Relaxed structures from a DFT study of the bcc W(110) / about 5 Å of melt-quenched TiN / bcc W(110) junction

They can include metastable forms and reference structures, such as a clean host or a free molecule. Learned potentials proposed many of the starting structures, and made any amorphous part.

One of the parted halves (N2W60), relaxed in r2SCAN with the first 24 atoms held:
62
Lattice="8.9633 0 0 -4.4816 9.507 0 0 0 39" pbc="T T F"
W 2.241 0 6.5
W 6.722 0 6.5
W 0 1.584 6.5
W 4.482 1.584 6.5
W 2.241 3.169 6.5
W 6.722 3.169 6.5
W 0 4.753 6.5
W 4.482 4.753 6.5
W -2.241 6.338 6.5
W 2.241 6.338 6.5
W 0 7.922 6.5
W 4.482 7.922 6.5
W 0 0 8.741
W 4.482 0 8.741
W 2.241 1.584 8.741
W 6.722 1.584 8.741
W 0 3.169 8.741
W 4.482 3.169 8.741
W -2.241 4.753 8.741
W 2.241 4.753 8.741
W 0 6.338 8.741
W 4.482 6.338 8.741
W -2.241 7.922 8.741
W 2.241 7.922 8.741
W 2.243 0.002 10.991
W -0.003 1.584 10.984
W 4.487 1.589 10.978
W 2.235 3.166 10.976
W 6.73 3.168 10.984
W 0.003 4.756 10.991
W 4.482 4.751 10.991
W -2.244 6.337 10.984
W 2.246 6.342 10.978
W -0.006 7.919 10.976
W 4.489 7.922 10.984
W 2.241 9.505 10.991
W 8.96 0.002 13.232
W 2.248 1.568 13.217
W 6.716 1.593 13.238
W 0.012 3.159 13.241
W 4.468 3.189 13.215
W 2.241 4.751 13.227
W 6.72 4.755 13.233
W 0.007 6.322 13.218
W 4.475 6.347 13.238
W -2.229 7.912 13.241
W 2.228 7.942 13.214
W 0 9.505 13.227
W 2.169 0.018 15.396
W 0.003 1.586 15.398
W 4.481 1.576 15.433
W 6.726 3.17 15.373
W 4.524 4.738 15.437
W -0.07 4.77 15.398
W -2.237 6.339 15.398
W 2.241 6.33 15.432
W 4.485 7.923 15.373
W 2.284 9.491 15.436
W 2.254 3.182 15.452
W 0.013 7.937 15.453
N 4.949 0.011 16.534
N 2.7 4.764 16.534

One of the parted halves (N17Ti19W60), relaxed in r2SCAN with the first 24 atoms held:
96
Lattice="8.9633 0 0 -4.4816 9.507 0 0 0 39" pbc="T T F"
W 0.935 0.073 29.433
W 5.417 0.073 29.433
W 3.176 1.658 29.433
W 7.658 1.658 29.433
W 0.935 3.242 29.433
W 5.417 3.242 29.433
W -1.305 4.827 29.433
W 3.176 4.827 29.433
W 0.935 6.411 29.433
W 5.417 6.411 29.433
W -1.305 7.996 29.433
W 3.176 7.996 29.433
W 3.176 0.073 31.674
W 7.658 0.073 31.674
W 0.935 1.658 31.674
W 5.417 1.658 31.674
W -1.305 3.242 31.674
W 3.176 3.242 31.674
W 0.935 4.827 31.674
W 5.417 4.827 31.674
W -1.305 6.411 31.674
W 3.176 6.411 31.674
W -3.546 7.996 31.674
W 0.935 7.996 31.674
N -1.111 8.098 16.79
N 4.191 8.001 17.403
Ti -2.82 8.292 17.666
Ti 8.477 0.522 17.896
N 4.036 1.831 17.852
Ti 2.096 2.12 17.882
Ti -0.653 6.551 17.861
Ti 5.697 2.814 17.952
Ti -0.403 3.429 17.964
Ti 4.721 6.039 18.123
Ti 2.327 7.798 18.117
Ti -0.459 9.376 18.089
N -2.402 6.554 18.627
N 0.322 1.95 19.07
N 5.084 4.157 19.092
N 0.064 4.868 19.135
N 2.937 6.299 19.102
N 0.403 7.728 19.051
N 2.652 9.48 19.163
Ti 1.585 0.542 20.041
Ti -2.074 4.786 19.992
Ti 3.93 2.098 20.085
N 3.605 0.114 20.239
Ti 3.925 7.999 20.197
Ti 7.521 1.739 20.29
Ti 1.015 3.416 20.349
Ti 3.732 4.943 20.283
Ti 1.123 6.245 20.251
Ti -1.508 7.664 20.275
Ti 1.085 9.18 20.441
N 2.306 1.976 21.32
N 6.401 3.261 21.341
N -2.657 6.3 21.342
N 0.118 0.084 21.375
N 2.186 4.843 21.431
N 2.313 7.873 21.433
W 3.299 0.165 22.494
W -3.428 7.956 22.522
W 5.519 1.796 22.6
W 3.172 3.303 22.64
W 5.504 4.837 22.607
W 3.191 6.404 22.62
W 0.846 1.544 22.695
W 3.073 9.488 22.73
W -1.146 3.234 22.802
W -1.193 6.386 22.798
W 0.855 4.839 22.913
W 0.83 7.981 22.854
W 0.94 0.061 24.909
W 5.389 0.097 24.949
W 3.187 1.656 24.885
W 5.414 3.242 24.925
W 5.408 6.417 24.902
W -1.337 8.02 24.934
W 3.189 7.991 24.944
W 7.654 1.648 24.959
W 0.975 3.222 24.994
W -1.335 4.823 24.993
W 3.205 4.833 24.964
W 0.963 6.423 25.016
W 3.169 0.079 27.177
W 7.658 0.067 27.184
W 0.941 1.642 27.188
W 5.411 1.665 27.182
W -1.307 3.233 27.193
W 3.187 3.237 27.187
W 0.933 4.819 27.203
W 5.414 4.825 27.19
W -1.31 6.414 27.184
W 3.187 6.409 27.195
W -3.547 7.988 27.179
W 0.931 8.009 27.194

One of the parted halves (N17Ti19W60, net moment 3.6 μB), relaxed in r2SCAN with the first 24 atoms held:
96
Lattice="8.9633 0 0 -4.4816 9.507 0 0 0 39" pbc="T T F"
W 0.935 0.073 29.433
W 5.417 0.073 29.433
W 3.176 1.658 29.433
W 7.658 1.658 29.433
W 0.935 3.242 29.433
W 5.417 3.242 29.433
W -1.305 4.827 29.433
W 3.176 4.827 29.433
W 0.935 6.411 29.433
W 5.417 6.411 29.433
W -1.305 7.996 29.433
W 3.176 7.996 29.433
W 3.176 0.073 31.674
W 7.658 0.073 31.674
W 0.935 1.658 31.674
W 5.417 1.658 31.674
W -1.305 3.242 31.674
W 3.176 3.242 31.674
W 0.935 4.827 31.674
W 5.417 4.827 31.674
W -1.305 6.411 31.674
W 3.176 6.411 31.674
W -3.546 7.996 31.674
W 0.935 7.996 31.674
N -1.098 8.096 16.789
N 4.205 8.003 17.378
Ti -2.805 8.278 17.667
Ti 2.126 2.091 17.848
Ti -0.625 6.528 17.838
Ti 8.5 0.504 17.918
N 4.069 1.819 17.872
Ti 5.711 2.835 17.935
Ti -0.395 3.486 17.97
Ti 4.725 6.028 18.075
Ti 2.358 7.794 18.122
Ti -0.431 9.362 18.079
N -2.381 6.557 18.625
N 0.419 7.717 19.04
N 0.349 1.963 19.052
N 5.091 4.193 19.064
N 2.974 6.304 19.123
N 0.07 4.877 19.191
N 2.669 9.479 19.167
Ti 1.601 0.537 20.028
Ti -2.059 4.804 19.994
Ti 3.965 2.084 20.113
N 3.621 0.111 20.231
Ti 3.941 7.996 20.227
Ti 7.493 1.772 20.263
Ti 3.729 4.927 20.284
Ti 1.109 6.243 20.279
Ti -1.489 7.659 20.275
Ti 1.011 3.411 20.369
Ti 1.103 9.172 20.442
N 2.319 1.962 21.323
N 6.392 3.257 21.325
N -2.68 6.31 21.33
N 0.142 0.073 21.384
N 2.193 4.839 21.439
N 2.323 7.871 21.438
W 3.302 0.166 22.496
W -3.424 7.96 22.532
W 5.524 1.788 22.602
W 3.176 3.299 22.641
W 5.505 4.837 22.606
W 3.196 6.398 22.627
W 0.848 1.543 22.694
W 3.081 9.489 22.729
W -1.151 3.232 22.797
W -1.194 6.384 22.785
W 0.855 4.835 22.915
W 0.834 7.978 22.854
W 0.941 0.061 24.91
W 5.392 0.096 24.948
W 3.189 1.655 24.886
W 5.415 3.242 24.926
W 5.41 6.415 24.903
W -1.336 8.017 24.932
W 3.192 7.992 24.944
W 7.654 1.649 24.958
W 0.975 3.222 24.995
W -1.334 4.822 24.99
W 3.205 4.832 24.965
W 0.962 6.423 25.015
W 3.17 0.078 27.176
W 7.659 0.067 27.184
W 0.941 1.642 27.188
W 5.411 1.664 27.182
W -1.307 3.234 27.193
W 3.187 3.236 27.188
W 0.933 4.819 27.203
W 5.415 4.824 27.189
W -1.309 6.413 27.183
W 3.187 6.409 27.196
W -3.546 7.988 27.179
W 0.932 8.008 27.194
